DFT results

At the r²SCAN level, RbKAgNbO4 (I-4) (remark: doubtful: the cell and its end members may not have kept one structure) shows an enthalpy of mixing ΔH_mix from the I-4 end members K2AgNbO4 and Rb2AgNbO4 of 18.67 meV atom⁻¹.